Calculations on the (110) face of HfO2 in the polar o-phase (Pca2_1) (polar axis c, bare, lowest termination found) with r2SCAN+rVV10 (remark: not checked against measurements) yield a surface energy of 2.08 J/m².

Calculations on the (210) surface of antipolar orthorhombic (Pbca) ZrO2 (long axis a, bare, lowest termination found) with r2SCAN+rVV10 (remark: not checked against measurements) yield a surface energy of 1.87 J/m².

With r2SCAN+rVV10, we obtain for the (0001) surface of layered hexagonal (P63/mmc) AlN (bare, lowest termination found) (remark: not checked against measurements) a surface energy of 1.18 J/m².

With r2SCAN+rVV10, we obtain for the (-101) surface of m-phase (P21/c) Hf0.5Zr0.5O2 (bare, lowest termination found) (remark: not checked against measurements) a surface energy of 1.74 J/m².

Calculations on the (001) surface of brookite (Pbca) TiO2 (long axis a, with water at a chemical potential of -1.0 eV from a free molecule's energy at 0 K, lowest termination found) with r2SCAN+rVV10 (remark: this method missed its lab check) yield a surface energy of 1.05 J/m².

Calculations on the (001) surface of α-PbO2-type (Pbcn) SnO2 (bare, lowest termination found) with r2SCAN+rVV10 (remark: not checked against measurements) yield a surface energy of 1.94 J/m².

With r2SCAN+rVV10, we obtain for the (010) surface of θ (C2/m) Al2O3 (with water at a chemical potential of -1.5 eV from a free molecule's energy at 0 K, lowest termination found) (remark: not checked against measurements) a surface energy of 2.29 J/m² and a water coverage of 0 H2O per nm².